Simulation summary

[PBEsol] orthorhombic CrIrCo2 (Cmcm, #63), Mn_Co center, 1 out of 16: unit-cell edge length a = 5.084 Å, b-axis lattice constant = 8.787 Å, lattice parameter c = 4.019 Å, ⟨d⟩ from the doped site to its 12 NNs = 2.503 Å, ΔV_atom/V_atom = -0.098 %
[r²SCAN] tetragonal YZrCo2 (P4/mmm, #123), Hf_Zr center, 1 out of 8: unit-cell edge length a = 3.273 Å, lattice parameter c = 6.647 Å, ⟨d⟩ from the doped site to its 8 NNs = 2.733 Å, ΔV_atom/V_atom = -0.298 %
[r²SCAN] monoclinic LaYTl2S4 (P2/m, #10), Cl_S center (next to 2 La, 3 Tl and 1 Y), 1 out of 16: unit-cell edge length a = 7.175 Å, b-axis lattice constant = 4.123 Å, lattice parameter c = 7.939 Å, ⟨d⟩ from the doped site to its 6 NNs = 3.203 Å, ΔV_atom/V_atom = 0.760 %
[r²SCAN] rhombohedral BaIr2PdGa4 (R-3m, #166): unit-cell edge length a = 4.269 Å, lattice parameter c = 28.89 Å, density = 9.913 g/cm3, average nearest-neighbor distance ⟨d_NN⟩ = 2.662 Å, minimum interatomic distance = 2.559 Å
[r²SCAN+D3(BJ)] ScCl2Br (C2/m): unit-cell edge length a = 6.371 Å, b-axis lattice constant = 11.40 Å, lattice parameter c = 6.319 Å, density = 2.980 g/cm3, average nearest-neighbor distance ⟨d_NN⟩ = 2.529 Å, conventional unit-cell parameter β = 108.0 °
[r²SCAN] Ta3MoGa2C2 (P3m1), Li substituting for Ga (next to 6 Ga and 6 Ta), 1 in 8: unit-cell edge length a = 3.099 Å, lattice parameter c = 13.44 Å, ⟨d⟩ from the doped site to its 12 NNs = 2.967 Å, ΔV_atom/V_atom = 0.069 %
[r²SCAN] tetragonal OsIn3 (P42/mnm, #136): unit-cell edge length a = 7.039 Å, lattice parameter c = 7.361 Å, density = 9.736 g/cm3, average nearest-neighbor distance ⟨d_NN⟩ = 2.675 Å, avg. distance from Os to its 9 NNs = 2.782 Å
[r²SCAN+D3(BJ)] monoclinic NiV2Se6 (C2/m, #12), S_Se center (site 2 of 3), 1 out of 18: unit-cell edge length a = 12.29 Å, b-axis lattice constant = 3.209 Å, lattice parameter c = 9.980 Å, ⟨d⟩ from the doped site to its 3 NNs = 2.287 Å, ΔV_atom/V_atom = -0.951 %
[HSE06] monoclinic Na2Te3Mo3O16 (C2, #5): unit-cell edge length a = 10.47 Å, b-axis lattice constant = 11.43 Å, lattice parameter c = 7.332 Å
[r²SCAN+D3(BJ)] monoclinic SnGeSSe3 (P21/m, #11), Br_S center, 1 out of 4: unit-cell edge length a = 6.249 Å, b-axis lattice constant = 3.707 Å, ⟨d⟩ from the doped site to its 3 NNs = 2.897 Å, ΔV_atom/V_atom = 2.727 %
[r²SCAN] rhombohedral Cd5ZnTe6 (R3, #146), Se_Te center (site 3 of 4), 1 out of 12: unit-cell edge length a = 7.882 Å, lattice parameter c = 22.41 Å, ⟨d⟩ from the doped site to its 4 NNs = 2.680 Å, ΔV_atom/V_atom = -1.647 %
[r²SCAN+D3(BJ)] triclinic Sc2BiSbTe6 (P1, #1): unit-cell edge length a = 4.233 Å, b-axis lattice constant = 4.234 Å, lattice parameter c = 20.87 Å
[r²SCAN] rhombohedral Fe2O3 (ferric oxide) (R-3c, #167), Co_Fe center, 1 out of 16: unit-cell edge length a = 4.921 Å, lattice parameter c = 13.46 Å, ⟨d⟩ from the doped site to its 6 NNs = 1.926 Å, ΔV_atom/V_atom = 8.904 %
[r²SCAN] AgCu3Al6 (P3m1), Sn substituting for Al (site 4 of 6), 1 in 24: unit-cell edge length a = 4.194 Å, lattice parameter c = 10.23 Å, ⟨d⟩ from the doped site to its 6 NNs = 2.654 Å, ΔV_atom/V_atom = 1.831 %
[r²SCAN] monoclinic In2Al (C2/c, #15): unit-cell edge length a = 8.914 Å, b-axis lattice constant = 7.035 Å, lattice parameter c = 5.660 Å, density = 6.085 g/cm3, average nearest-neighbor distance ⟨d_NN⟩ = 2.935 Å, conventional unit-cell parameter β = 127.9 °
[HSE06] beta-aluminum titanate (Cmcm, #63), Pd_Al center, Pd doping level: 12.5%: unit-cell edge length a = 3.614 Å, b-axis lattice constant = 9.407 Å, lattice parameter c = 9.808 Å, ⟨d⟩ from the doped site to its 6 NNs = 2.069 Å, ΔV_atom/V_atom = 3.148 %
[r²SCAN] monoclinic Ge10Si5C (Pm, #6): unit-cell edge length a = 6.663 Å, b-axis lattice constant = 3.840 Å, lattice parameter c = 12.72 Å
[r²SCAN] calcite-type iron borate: unit-cell edge length a = 4.624 Å, lattice parameter c = 14.49 Å; vs experimental value: a = 4.628, c = 14.488 Å (calcite type, 298 K, X-ray powder diffraction)
[r²SCAN] trigonal TiNbMo (P3m1, #156), Mn_Mo center, 1 out of 9: unit-cell edge length a = 4.459 Å, lattice parameter c = 2.874 Å, ⟨d⟩ from the doped site to its 8 NNs = 2.708 Å, ΔV_atom/V_atom = -1.115 %
[PBEsol] orthorhombic ZnSiO3 (zinc metasilicate) (Ibam, #72), Pb_Zn center, 1 out of 8: unit-cell edge length a = 9.289 Å, b-axis lattice constant = 10.99 Å, lattice parameter c = 5.514 Å, ⟨d⟩ from the doped site to its 4 NNs = 2.355 Å, ΔV_atom/V_atom = 0.490 %
[r²SCAN] monoclinic Pb6S2Se3Te (C2/m, #12), P_S center, P doping level: 12.5%: unit-cell edge length a = 18.97 Å, b-axis lattice constant = 4.362 Å, lattice parameter c = 8.738 Å, ⟨d⟩ from the doped site to its 6 NNs = 2.931 Å, ΔV_atom/V_atom = -0.471 %
[r²SCAN] rhombohedral LaZrN2 (R-3m, #166), C_N center, 1 out of 14: unit-cell edge length a = 3.399 Å, lattice parameter c = 17.70 Å, ⟨d⟩ from the doped site to its 3 NNs = 2.317 Å, ΔV_atom/V_atom = 0.891 %
[r²SCAN] monoclinic Sc4Al3N7 (Cm, #8): unit-cell edge length a = 10.12 Å, b-axis lattice constant = 3.056 Å, lattice parameter c = 9.200 Å
[r²SCAN] Y2Pt4NiGa3 (C222), Si substituting for Ga (8-fold site), 1 in 9: unit-cell edge length a = 5.728 Å, b-axis lattice constant = 5.741 Å, lattice parameter c = 10.78 Å, ⟨d⟩ from the doped site to its 8 NNs = 2.671 Å, ΔV_atom/V_atom = -0.417 %
[r²SCAN] Ba5Ca (P4/mmm): unit-cell edge length a = 5.052 Å, lattice parameter c = 14.38 Å
[r²SCAN] tetragonal B2CS (I-42d, #122): unit-cell edge length a = 4.149 Å, lattice parameter c = 8.201 Å
[r²SCAN] orthorhombic Sr2SnO4 (strontium orthostannate) (Cmce, #64), W_Sn center, 1 out of 4: unit-cell edge length a = 5.658 Å, b-axis lattice constant = 12.49 Å, lattice parameter c = 5.851 Å, ⟨d⟩ from the doped site to its 6 NNs = 2.034 Å, ΔV_atom/V_atom = -0.647 %
[r²SCAN] rutile GeO2 (P42/mnm), Ir substituting for Ge, 1 in 8: unit-cell edge length a = 4.425 Å, lattice parameter c = 2.914 Å, ⟨d⟩ from the doped site to its 6 NNs = 1.971 Å, ΔV_atom/V_atom = 2.158 %
[PBEsol] trigonal Ce2O2S (P-3m1, #164): unit-cell edge length a = 3.902 Å, lattice parameter c = 6.691 Å, density = 6.480 g/cm3, average nearest-neighbor distance ⟨d_NN⟩ = 2.454 Å, minimum interatomic distance = 2.336 Å; vs experimental value: a = 4.004, c = 6.872 Å (A-type rare earth oxide), density 6 g/cm³ (hexagonal, 298 K)
[HSE06] monoclinic Sr2SiS4 (P21/m, #11), Te_S center (site 2 of 3), 1 out of 16: unit-cell edge length a = 6.668 Å, b-axis lattice constant = 6.691 Å, lattice parameter c = 8.331 Å, average distance from the dopant site to its nearest neighbor = 2.473 Å, ΔV_atom/V_atom = 2.558 %
[r²SCAN] Ca2Zn3In (Cm): unit-cell edge length a = 10.70 Å, b-axis lattice constant = 4.577 Å, lattice parameter c = 7.408 Å, density = 4.859 g/cm3, average nearest-neighbor distance ⟨d_NN⟩ = 2.806 Å, conventional unit-cell parameter β = 132.5 °
[HSE06] orthorhombic MgS (magnesium sulfide) (Pmmn, #59): unit-cell edge length a = 4.042 Å, b-axis lattice constant = 12.39 Å, lattice parameter c = 5.872 Å